Computed values

BF3 on clean Si(100)-p(2×2) with buckled dimers, adsorbed as the whole molecule, 0.85 per square nanometre
functional: rev-vdW-DF2//r2SCAN+rVV10
remark: the same calculation in r2SCAN+rVV10 missed its lab check; at best metastable, as a reacted form is lower in r2SCAN+rVV10
adsorption energy (negative if bound): -0.31 eV

amorphous Al3O3N, one H2 molecule, at one cell's lowest site, centred 2.21 Å from the nearest atom of the undisturbed glass, closest contact H to Al 2.21 Å, at rest
functional: r2SCAN+rVV10
remark: a learned potential made the glass; for the intact gas, which may also react with the glass
harmonic wavenumber of the guest with the glass held still (highest mode): 4310 cm-1
harmonic wavenumber of the guest with the glass held still (2nd highest mode): 780 cm-1
harmonic wavenumber of the guest with the glass held still (3rd highest mode): 730 cm-1
harmonic wavenumber of the guest with the glass held still (4th highest mode): 490 cm-1
harmonic wavenumber of the guest with the glass held still (5th highest mode): 400 cm-1
harmonic wavenumber of the guest with the glass held still (6th highest mode): 280 cm-1

N,N'-dimethylacetamidine adsorbed on bare Cu(111), adsorbed as the whole molecule, 1.14 per square nanometre
functional: vdW-DF2
remark: the same calculation in r2SCAN+rVV10 missed its lab check
adsorption energy (negative if bound): -0.67 eV

HfO2 on Si(001) with an interfacial SiO2 layer, Si atom (bonded to 3 O at 1.63 to 1.65 Å and 1 Si at 2.41 Å; 1.4 Å from the defect's centre; 1.4 Å into the amorphous SiO2 from the SiO2/HfO2 interface nearest the channel's upper face) at an O vacancy (charge 0; 2.7 Å into the amorphous SiO2 from the SiO2/HfO2 interface nearest the channel's upper face) in a stack
functional: HSE06 ΔSCF
remark: atoms' shifts narrowly missed their lab check; one small model of the interface; the frozen core made Si's shifts 12% too large in test molecules; includes this model's interface dipole
core-level Si 2p binding-energy shift (relative to the mean line inside the Si without the defect): 2.84 eV

polar orthorhombic (Pca21) HfO2 with Nd on 6.25% of the cation sites and compensating vacancies on 1.56% of the O sites, (111) film at 0% biaxial strain, one quasi-random Hf30Nd2O63 cell
functional: DFT-r2SCAN
remark: not checked against measurements; 4f levels left out
theoretical band gap (counting any defect levels): 3.92 eV

polar orthorhombic HfO2 (space group 29) with cation-site Be at 6.25% and compensating O vacancies on 3.12% of the O sublattice, zero stress, single Hf30Be2O62 SQS, homogeneous polarization switching via the tetragonal phase
functional: r2SCAN+rVV10
remark: the tetragonal structure is distorted
volume per cation site (at the transition state): 33.09 Å³
theoretical band gap (at the transition state): 4.64 eV

surface-fluorinated α-Al2O3(0001), 15.3 F nm⁻², reaction Al* + 3 F* + iPrOH(g) → Al vacancy + AlF2(OiPr)(g) + HF(g) at a top Al atom (originally bonded to 3 O and 3 F), surface area of 1.37 nm² per cell
functional: r2SCAN+rVV10
remark: this method missed its lab check on which materials etch
overall reaction energy per atom removed: 5.32 eV

Si2N2O in non-crystalline form, one H2 molecule, most favorable site in one cell, center to nearest glass atom 2.46 Å before insertion, shortest contact after insertion 2.21 Å for H–O
functional: rev-vdW-DF2 on r2SCAN+rVV10 geometries
remark: not checked against measurements; a learned potential made the glass
solution energy (from the free gas, negative if bound): 0.08 eV

4H-SiC, magnesium substitutional on silicon, site 2a, first coordination shell 4 × C, average site–C distance 1.88 Å
functional: DD-RSH-CAM
highest stable charge: 1 e

SiO2(101) (α-cristobalite, single SiOH: 4.9 nm⁻²), surface O atom (bonded to Si, and to Al of the adsorbate; 0.3 Å below the adsorbate-free surface's top heavy atom) beside the adsorbed product of the step O-H* + AlMe2Cl → O-AlMeCl* + CH4, areal coverage of 0.61 per square nanometer
functional: r2SCAN+rVV10
remark: the product may have lower forms
bond length O-Si: 1.59 Å
bond length O-Al (to the adsorbate): 1.73 Å

wurtzite InN (space group P63mc), F on N's site, charge +2, no free-carrier scattering, 1e20 defects/cm³, 300 K, relaxation-time approximation
functional: PBEsol (partly with r2SCAN force constants) + T-matrix and Boltzmann transport
remark: the same calculation in r2SCAN missed its lab check on dopants that give free carriers; the defect's scattering is probably a little low; the host's gap nearly or wholly closes in this functional
phonon frequency (below which 50% of the heat is carried): 1.5 THz
phonon mean free path (below which 50% of the heat is carried): 470 nm

hexagonal La2O3 (space group P-3m1), Si on La's site, charge -1
functional: DFT-r2SCAN
remark: such values missed their lab check, which had only other elements
initial-state La 3d binding-energy shift from the perfect crystal (mean over 2 atoms 3.3 Å from the defect's centre, the lower in value of 2 sorts there): -0.11 eV
initial-state La 3d binding-energy shift from the perfect crystal (mean over 2 atoms 3.3 Å from the defect's centre, the higher in value of 2 sorts there): 0.01 eV
initial-state La 3d binding-energy shift from the perfect crystal (one atom 3.9 Å from the defect's centre): 0.09 eV
initial-state La 3d binding-energy shift from the perfect crystal (one atom 4.0 Å from the defect's centre, the lower in value of 2 sorts there): 0.03 eV
initial-state La 3d binding-energy shift from the perfect crystal (one atom 4.0 Å from the defect's centre, the higher in value of 2 sorts there): 0.20 eV

am-InGaZnO4, In atom (bonded to 5 O; to 6 O without the defect; 2.24 Å from the defect) at an O vacancy (charge 0; the missing O was bonded to 3 In and 1 Ga; nearest metals In at 1.8 Å, In at 2.0 Å, In at 2.2 Å, Ga at 2.4 Å and Ga at 3.3 Å)
functional: LAK on r2SCAN geometries
remark: such values missed their lab check, which had only other elements; a learned potential made the glass
quadrupole coupling C_Q of ¹¹⁵In: 103 MHz

isolated Ag atom on a suspended pristine 1T-HfSe2 monolayer, adatom at its adsorption site, supercell with 48 sheet atoms
functional: HSE06+rVV10 on r2SCAN+rVV10 geometries
remark: the spin state depends on the k-mesh
highest filled level relative to the vacuum (on the atom's side): -4.71 eV
lowest empty level relative to the vacuum (on the atom's side): -4.46 eV

the reaction CF2* → CF* + F* on Ru(0001)
functional: r2SCAN+rVV10//rev-vdW-DF2
remark: the same calculation in rev-vdW-DF2 missed its lab check
activation barrier from the adsorbed reactant: 0.10 eV

[Ge(HPO4)(OH)3]⁻ + H2O = [Ge(HPO4)(OH)4]²⁻ + H⁺ (aqueous), ligand, in any protonation state: phosphate
functional: r2SCAN-D4/SMD//B3LYP-D4 with no outer waters and a literature proton hydration energy
remark: the same calculation in ωB97M-V/SMD missed its lab check; the method's mean absolute error on like measurements is 4.0 log units
pKa at 25 °C: 7.3